Computed values

beta-RuP4 (space group P-1), neutral P vacancy (site 2 of 6), 30-atom cell, P-rich
functional: r2SCAN
remark: doubtful: it includes the strain energy of another functional's geometry
defect formation energy: 3.06 eV

K2Mg3Ga3 (space group R3m), neutral Mg vacancy (next to 4 Ga, 4 K and 6 Mg), vs. pure elements, 32 atoms/cell
functional: AM05
remark: doubtful: it includes the strain energy of another functional's geometry
defect formation energy: 0.11 eV

Zr2TaC3 (space group P-3m1), neutral Zr vacancy, vs. pure elements, 24 atoms/cell
functional: PET-MAD-S 1.6 (machine-learned potential)
defect formation energy: 7.85 eV

GaNbO4 (space group Pmc21), neutral Ga vacancy, vs. pure elements, 24 atoms/cell
functional: PBE
remark: doubtful: it includes the strain energy of another functional's geometry
defect formation energy: 5.43 eV

TaTiAl6 (space group P-6m2), neutral Al vacancy (site 2 of 2), vs. pure elements, 24 atoms/cell
functional: SevenNet-0 (machine-learned potential)
defect formation energy: 1.37 eV

spinel CdIn2O4 (space group Fd-3m), neutral Cd vacancy, vs. pure elements, 28 atoms/cell
functional: PBE+D3(BJ)
defect formation energy: 5.84 eV

Zn6S4SeTe (space group P3m1), neutral Zn vacancy (site 3 of 6), vs. pure elements, 36 atoms/cell
functional: PBE
remark: doubtful: it includes the strain energy of another functional's geometry
defect formation energy: 2.39 eV

rock-salt TaC (space group Fm-3m), neutral C interstitial, 32-atom cell, Ta-rich
functional: PBEsol
defect formation energy: 6.82 eV